First-principles data

perovskite ScVO3 | HSE06 | calculated E_g^dir: 2.77 eV | theoretical density: 4.66 g/cc | formation energy ΔE_cp relative to the most competing phases: 49 meV/atom
SnC6P2H18Cl4 in #14 | r2SCAN+rVV10 | self-trapping energy of the hole polaron: 0.648 eV | depth of the hole polaron level: 2.38 eV
magnesium titanium oxide MgTi2O4 in #160 | r²SCAN | largest site-resolved magnetic moment: 0.63 μB | magnetization: 0.00 T | unsigned degree of spin polarisation at E_F: 0.00 % | FM stabilisation energy against the most favourable competing order: -11 meV per magnetic atom
Ho3ScO6 in R-3 | derived from a search for surface states (r2SCAN) (remark: may differ on a face or cut of like energy; 4f levels left out) | semi-local surface gap normalised to the bulk value, E_g,surf/E_g,bulk: 66 %
intermetallic Na3Sn (101) surface in #139 | r²SCAN | electron work function: 2.4 eV
zinc-blende AlP in F-43m | r²SCAN | shear modulus G: 52 GPa | E: 130 GPa
Bi4Se2S in #166 | r2SCAN+D4 | elongation ratio of the Wulff shape: 1 | flatness of the minimum-surface-energy crystal shape: 2.45 | Wulff area fraction of the main facet family: 52 % | average surface energy of the equilibrium crystal shape: 0.30 J/m² | E_form (5 nm NP): -0.222 eV atom⁻¹ | sphericity of the equilibrium crystal shape: 0.80
barium tantalum oxide Ba2TaO4 in #139, NM calculation | r²SCAN | V/N: 16 Å^3/atom
niobium ditelluride (0001) surface in #194 | r2SCAN+rVV10 | E_surf: 0.2 J/m²
cadmium indium selenide Cd3In2Se6 in #146, neutral Se vacancy (V_Se) | r²SCAN | total magnetic moment change ΔM upon vacancy formation: 0.00 μB
hafnium zinc carbide Hf3Zn3C in #227, (311) face | r²SCAN | E_surf: 2.2 J/m²
Mn3Al2Ge in Cmmm, (131) surface | BEEF-vdW, on RPBE's structures | adsorption energy ΔE_H calculated with the BEEF-vdW functional: -0.32 eV | adsorption energy ΔE_N calculated with the BEEF-vdW functional: -0.42 eV | BEEF-vdW adsorption energy of H relative to that of N: 0.10 eV